With r²SCAN, we obtain for the (110) surface of MnP-type palladium monogermanide (t_film = 4.5 Å) a WF of 4.74 eV.
With HISS, we obtain for the (110) surface of FeTa (Pm-3m, No. 221) (t_film = 6.4 Å) (remark: doubtful) a WF of 4.57 eV.